DFT (PBEsol) predicts that a neutral Fe vacancy (VFe) in LaFeSi₃ (I4mm, no. 107) (25-atom cell, μi = μi(pure element)) has an E_f of 2.12 eV.
DFT (r2SCAN) gives a neutral Ca vacancy (VCa) (3-fold site) in Ca₂BN (C2/m, no. 12) (24-atom cell, μi = μi(pure element)) an E_f of 2.47 eV.
DFT (r2SCAN) predicts that a neutral B vacancy (VB) in CaB₂NbO₆ (R3̄, no. 148) (40-atom cell, μi = μi(pure element)) has an E_f of -0.77 eV.
DFT (r2SCAN) gives a neutral C interstitial in La3Cu4P4 (Immm) (33-atom cell, from the pure elements) an E_f of 2.24 eV.